Computed values

Formula & Space group & Case & Theory & Remark & Result \\
\hline
[VF$_{3}$(H$_{2}$O)$_{3}$]⁺(aq) & - & octahedral, doublet & ωB97M-V/SMD//B3LYP-D4 with no outer waters & - & minimum V–F Wiberg bond order 0.78; max Wiberg BO for V–F bonds 0.84; minimum vanadium–water Wiberg bond index 0.30; maximum V–OH₂ Wiberg bond index 0.41 \\
gas-phase reaction Pt(MeCp)Me3 + H2O → PtMe3(OH) + MeCpH & - & - & PBE0-D3(BJ) & - & transition-state imaginary wavenumber (magnitude) 568 cm⁻¹; d(O-H) of the breaking bond in the transition state 1.437 Å; d(Pt-C) of the breaking bond in the transition state 3.175 Å; transition-state C-H bond length (bond being formed) 1.229 Å; transition-state Pt-O bond length (bond being formed) 2.092 Å \\
isolated neutral H–Ge atom pair & - & lowest electronic state found, relative to the separate atoms & scalar-relativistic Hartree-Fock & not checked against measurements & interaction potential at an internuclear distance of 0.6 Å 43.89 eV; interaction potential at an internuclear distance of 0.7 Å 26.86 eV; interaction potential at an internuclear distance of 0.8 Å 16.18 eV; interaction potential at an internuclear distance of 0.9 Å 9.119 eV; interaction potential at an internuclear distance of 1 Å 4.602 eV; interaction potential at an internuclear distance of 1.1 Å 1.744 eV \\
CHF$_{3}$ on fluorinated alpha-Al$_{2}$O$_{3}$(0001) with 15.3 bridge-bonded F per nm² & - & coverage 0.73 per nm², intact & RPBE-D3//r²SCAN+rVV10 & not checked against measurements & adsorption energy (negative if bound) -0.16 eV \\
the Σ9 (221)[1-10] symmetric tilt grain boundary in rock-salt TiN & - & - & r²SCAN + Landauer transport & this method missed its lab check on pure metals' clean boundaries; may not be converged & specific resistance (resistance × area) 1.31 fΩ m²; electron reflection coefficient R (mean) 63.1 %; Landauer–Büttiker conductance per unit area 0.4808 ×10¹⁵ S/m² \\
loss of one H atom from adsorbed RuO$_{3}$(OH) to the Ru(10-11) surface, leaving RuO$_{4}$* and H* & - & - & harmonic transition-state theory on RPBE//rev-vdW-DF2 & the barrier may be far too high, as the path may not begin at the reactant's lowest pose & log10 of the reverse rate constant in s⁻¹ at 300 °C, per site at unit coverages -1.2 \\
MoO(NH)Cl$_{2}$* decomposition to Mo(NH)Cl$_{2}$* + O* over Mo/N-terminated β-Mo$_{2}$N(001) & - & - & optB88-vdW//rev-vdW-DF2 & the same calculation in rev-vdW-DF2 missed its lab check; the program warned about an electronic state & E$_{a}$ from the adsorbed reactant 1.71 eV \\
amorphous InGaZnO4 of low density (4.75 g/cm³) & - & O atom (bonded to 2 Ga and 1 Zn; 3.11 Å from the defect) at an O vacancy (charge +2; the missing O was bonded to 1 Ga and 2 Zn; nearest metals Ga at 2.5 Å, Zn at 2.8 Å, Zn at 2.9 Å, In at 3.0 Å and Ga at 3.7 Å) & r2SCAN & not checked against measurements; a learned potential made the glass; without the cell's charged background, about 0.2 eV higher per unit of positive charge; with the core hole its sign may differ & O 1s XPS binding energy shift (initial-state approximation) referenced to the mean of all O sites in the defect-free film 1.95 eV; initial-state contribution to the O 1s binding energy shift, referenced to the same atom with no defect present 0.71 eV \\
the reaction MoF6* + Si* → MoF5* + SiF* on Si-terminated tetragonal MoSi2(112) & - & - & RPBE//rev-vdW-DF2 & the surface itself rearranges; a lower path, on which other bonds change too, may exist; only an estimate, as no saddle converged & ΔE‡ from the separately adsorbed reactants 3.19 eV \\
gas-phase dissociation Mo(EtCp)(CO)2(NO)⁺ → Mo(EtCp)(CO)(NO) + CO⁺ & - & - & ωB97M-V//ωB97X-D3(BJ) & not checked against measurements; the double hybrid and the other functionals disagree & fragmentation energy at 0 K 8.97 eV \\
amorphous HfO$_{2}$ with 6.7 OH/nm² & - & isopropoxodimethylaluminium adsorbed, 1.19 nm² cell & r²SCAN+rVV10 & includes a rearrangement of the surface; one patch of a glass that a learned potential made & μ$_{cell}$(after adsorption) − μ$_{cell}$(before adsorption), positive for the positive end outward -0.01 e Å; ΔE$_{ZPE}$ of adsorption 0.09 eV; entropy of adsorption in the harmonic approximation at 250 °C and 1 bar -244 J/(mol K) \\
atomic N overlayer on Si-terminated RhSi(011) in the MnP structure, with axes b < a < c & - & 1.58 nm² cell & RPBE//rev-vdW-DF2 & not checked against measurements; the surface itself rearranges & average formation energy per adsorbate at a coverage of 10.1 nm⁻², relative to gas-phase N$_{2}$ 0.94 eV \\
orthorhombic Na$_{2}$HgPb & Cmcm & r2SCAN structure, axes c < b < a & HSE06 & - & v$_{F}$ (Fermi-surface average) 5.60 ×10⁵ m/s \\
rock-salt MgO & - & titanium on the magnesium site, in its lowest form at each charge & HSE06 & not checked against measurements & formation enthalpy change ΔH$_{f}$ of the defect (q = +2, E$_{F}$ = E$_{VBM}$) at -1.5% hydrostatic volumetric strain 47 meV; formation enthalpy change ΔH$_{f}$ of the defect (q = +2, E$_{F}$ = E$_{VBM}$) at +1.5% hydrostatic volumetric strain -45 meV; strain-induced change in formation energy of the defect in charge state +2 with the Fermi level at the valence band maximum, most favourable orientation, (001) biaxial strain of -2% 178 meV; strain-induced change in formation energy of the defect in charge state +2 with the Fermi level at the valence band maximum, most favourable orientation, (001) biaxial strain of +2% -36 meV; change in defect formation energy at -1% strain under uniaxial stress along [110] for charge state +2, most favorable orientation, Fermi level at the VBM 84 meV; change in defect formation energy at +1% strain under uniaxial stress along [110] for charge state +2, most favorable orientation, Fermi level at the VBM 70 meV \\
gas-phase oxidative addition Pt(CH3)2(cod) + CH3OH → PtH(CH3O)(CH3)2(cod) & - & cod: 1,5-cyclooctadiene & transition-state theory with Eckart tunneling on ωB97M-V//ωB97X-D3(BJ) & this method missed its lab check on rates; part of the path wasn't followed, so the barrier may be higher; may be far slower at low pressure & log10 of the per-collision reaction probability at 100 °C in the high-pressure limit -31.1; log10 of the per-collision reaction probability at 200 °C in the high-pressure limit -25.6; log10 of the per-collision reaction probability at 300 °C in the high-pressure limit -21.9; log10 of the per-collision reaction probability at 400 °C in the high-pressure limit -19.4 \\
3C-SiC & - & hydrogen interstitial defect complexed with a missing carbon atom, 3C polytype, charge 0, spin 1/2, about C2v symmetry, nucleus: Si with 3 C at 1.88 to 1.97 Å, 3.18 Å from the atom with the most spin, mean of 2 alike & PBEsol on HSE06 geometries & another electronic state than HSE06's; the isotropic part lacks core polarization & A$_{iso}$(²⁹Si) -0.30 MHz; ²⁹Si anisotropic hyperfine parameter b (with A∥ = a + 2b) -1.14 MHz \\
antipolar Pbca phase of ZrO$_{2}$ with Ba substituted on 3.12% of the cation sites and 1.56% of the O sites vacant for charge compensation & - & clamped to the polar phase's (001) plane at -1% biaxial strain, in its own lowest orientation, one quasi-random Zr31BaO63 cell & r²SCAN+rVV10 & not checked against measurements & calculated band gap E$_{g}$ (counting any defect levels) 4.2 eV \\
reaction NbI$_{5}$(g) + 13/2 SiH$_{3}$Cl(g) → NbSi$_{2}$(s) + 5/4 SiI$_{4}$(g) + 13/4 SiH$_{2}$Cl$_{2}$(g) + 13/2 H$_{2}$(g), per NbI$_{5}$ consumed & - & - & ωB97M-V with measured sublimation enthalpies and rev-vdW-DF2's formation energy of the solid & this method missed its lab check & Δ$_{r}$H(298 K) -3.73 eV \\
loss of one O atom from adsorbed CCHCHCO to the Rh(211) surface, leaving CCHCHC* and O* & - & - & rev-vdW-DF2 & this method missed its lab check & E$_{a}$ from the adsorbed reactant 0.98 eV \\
p(2×2) asymmetric-dimer reconstruction of clean Si(100) & - & C atom (in C2H6N; bonded to 3 H and N; one of 2 alike) of reacted SiH(NMe2)3 (split into C4H13N2Si (on Si) and C2H6N (on Si)), coverage 0.85 per nm² & HSE06 ΔSCF on r²SCAN+rVV10 geometries & not checked against measurements; other products may be lower & C 1s core-level shift relative to C bonded to 3 H and N in gas-phase SiH(NMe2)3 -0.43 eV \\
gas-phase dissociative electron attachment e⁻ + SiHEt2 → SiEt2 + H⁻ & - & - & CCSD(T)//ωB97X-D3(BJ) & not checked against measurements & minimum energy thermochemically required for the reaction at 0 K 2.06 eV \\
Ge vacancy (V_Ge) near the interface of a coherent Si$_{0.75}$Ge$_{0.25}$ film on Si(001) & - & 4.9 Å into the Si0.75Ge0.25 from interface 1, at a site bonded to 1 Ge + 3 Si, Fermi level at the VBM of Si0.75Ge0.25, against Ge & HSE06 & one site in one model; not checked against measurements & defect formation energy E$_{f}$ for q = +2 4.10 eV; defect formation energy E$_{f}$ for q = +1 3.88 eV; defect formation energy E$_{f}$ for q = 0 3.72 eV; defect formation energy E$_{f}$ for q = -1 4.23 eV; defect formation energy E$_{f}$ for q = -2 4.95 eV \\
gaseous SiMe2(OiPr) & - & name: isopropoxodimethylsilicon & ωB97X-D3(BJ) & - & maximum Hirshfeld spin on an individual methyl ligand 0.10; spin population on the O-i-Pr fragment from Hirshfeld analysis 0.10 \\
stack of two identically oriented BN monolayers gliding from the Ab Bc to the Ab Ca arrangement & - & sites lettered from the bottom, anions in capitals & HSE06-D3(BJ) on r²SCAN+rVV10 geometries & not checked against measurements & Δ(V$_{vac}$,top − V$_{vac}$,bottom) -218.3 mV; 2D ferroelectric polarization (half the magnitude of the out-of-plane dipole change per area on switching) 0.967 pC/m \\
B2 adsorbed on Ni-terminated δ-Ni2Si(100) (axes b < a < c) & - & - & rev-vdW-DF2 & this method missed its lab check & formation energy with BH$_{3}$(g) and H$_{2}$(g) as reference states -1.07 eV \\
alpha-quartz SiO$_{2}$ & - & scandium on the silicon site, charge 0, spin 1/2, about C1 symmetry, nucleus: O with 2 Si at 1.60 to 1.63 Å, 2.52 Å from the atom with the most spin & DD-PBE0 on HSE06 geometries & HSE06, which gave the structure, may spread the hole too far & isotropic ¹⁷O HFCC -6.44 MHz; ¹⁷O dipolar hyperfine coupling T (A∥ = a$_{iso}$ + 2T) -12.0 MHz; ¹⁷O quadrupole coupling constant -5.37 MHz; spin-up minus spin-down electron count in the atom's Voronoi cell 0.060 electrons \\
isolated W_ad on Cu(111) (biaxial tension, ε = 3%) & - & - & transition-state theory on r²SCAN+rVV10 & not checked against measurements; only a scale, as the barrier is under 3 kT & single-path hopping rate in the most favorable direction at 25 °C 7.4e+11 s⁻¹; single-path hopping rate in the most favorable direction at 100 °C 8.5e+11 s⁻¹; single-path hopping rate in the most favorable direction at 250 °C 1e+12 s⁻¹; single-path hopping rate in the most favorable direction at 400 °C 1.1e+12 s⁻¹ \\
reactant complex of the gas-phase reaction Al(CH3CH(CH3)O)(CH3)2 + cyclo[NHSiH2NHSiH2] → Al(NHSiH2NHSiH2CH3)(CH3CH(CH3)O)(CH3) & - & singlet; second reactant: a molecular model of a silazane ring of two Si; surface modeled: silicon nitride & ωB97X-D3(BJ) & a structure keeps a stray imaginary mode & S − ΣS(free reactants) at 298 K, 1 bar -197.8 J/(mol K) \\
cubic TiC & Fm-3m & manganese on the titanium site & optB86b-vdW on r²SCAN geometries & not checked against measurements & defect formation energy of dissolved Mn, chemical potentials fixed by bulk Mn and bulk Ti 2.58 eV \\
defect complex of an oxygen vacancy and an added nitrogen atom near the a-Al$_{2}$O$_{3}$/a-InGaZnO$_{4}$ heterointerface & - & 2.4 Å into the amorphous InGaZnO4 from interface 1 & r2SCAN & one site in one model; the glass itself may hold the carrier; a nearby site is lower; a lower state of another sort isn't counted; includes a wider rearrangement of the stack; its depth differs with its charge; the same calculation in HSE06 missed its lab check & E$_{t}$ − E$_{v}$ (+3/+2), a-InGaZnO$_{4}$ 0.88 eV \\
a rearranged form of bare β-Ga2O3(010), after replacing 2.9 O per nm² by 2 F each & - & 1.37 nm² cell & r²SCAN+rVV10 & a rebuilt layer, which a real surface needn't reach; from a provisional projection & average ICOHP of the F-Ga bonds for added F coordinated to 2 Ga -4.49 eV; ICOBI-derived mean bond order of F–Ga bonds formed by added F having 2 Ga in the first coordination shell 0.38 \\
cubic Mo & Im-3m & boron at a substitutional site & PBEsol & not checked against measurements & relative formation energy of B (most stable site = 0) 0.22 eV \\